Computed values

Calculations on Pt3AsTe (R-3m) with r2SCAN+D4 yield a net magnetization of 0.0 μB/atom.
With HSE06 hybrid DFT, we obtain for Zn2TeS (I-42d) a net magnetization of 0.0 μB/atom.
With r2SCAN meta-GGA, we obtain for ordered K₇Mg₆.₅Zn₀.₅H₈F₁₃ (P-42m) a net magnetization of 0.0 μB/atom.
With r2SCAN meta-GGA, we obtain for LiNiPdSb (P4/nmm) a net magnetization of 0.0 μB/atom.
Calculations on ordered Sb₂Se₁.₅S₁.₅ (P2₁/m) with r2SCAN+rVV10 yield a net magnetization of 0.0 μB/atom.
With r2SCAN meta-GGA, we obtain for KBeInSiS4 (C2) a net magnetization of 0.0 μB/atom.
Calculations on SrLaAlGeO₆ (F-43m) with HSE06 hybrid DFT yield a net magnetization of 0.0 μB/atom.
With r2SCAN meta-GGA, we obtain for Sr5Ca4MgTe10 (R3m) a net magnetization of 0.0 μB/atom.
Calculations on Fe5CoB2 (Amm2) with r2SCAN meta-GGA yield a net magnetization of 1.8 μB/atom.
Calculations on Ir₂Pt₆BeSi₃ (F-43m) with r2SCAN meta-GGA yield a net magnetization of 0.0 μB/atom.
With r2SCAN meta-GGA, we obtain for ordered ScInTe₁.₅Se₀.₅ (R-3m) a net magnetization of 0.0 μB/atom.
With r2SCAN meta-GGA, we obtain for Zr₄C₃O (Pm-3m) a net magnetization of 0.0 μB/atom.